DFT results

DD-r2SCANH with spin-orbit coupling predicts that CdZn₂Te₃ (space group Imm2) has a calculated band gap of 1.9 eV.

HSE predicts that Ag₂PdF₄ (space group I4/mmm) has a calculated band gap of 3.3 eV.